Within HSE06-D3(BJ)//r2SCAN+rVV10, the reaction O-H* + BCl3 + pyridine → O-BCl2* + pyridine·HCl (first ligand exchange) on low-cristobalite SiO$_{2}$(101) carrying 4.9 single (Q³) SiOH groups per 100 Å² (slab area 1.63 nm² per cell) (remark: the saddle covers only a later part of the step) is found to have a theoretical thin-slab E$_{g}$ at the TS including surface states of 4.69 eV.
The reaction F* + H* → HF(g) (recombinative desorption) at facing atoms of two dimer rows (Si-F and Si-H) on otherwise hydrogen-covered, 2×1-reconstructed (001) surface of silicon (slab area 2.36 nm² per cell) was studied in r2SCAN+rVV10 (remark: its k-points omit Γ, so the gap may be too wide), where its theoretical pre-reaction bandgap of the thin slab with surface states included equals 1.96 eV, its theoretical thin-slab E$_{g}$ at the TS including surface states equals 0.85 eV and its theoretical HOMO–LUMO gap of the thin slab after reaction (including surface states, any gaseous by-product removed) equals 1.22 eV.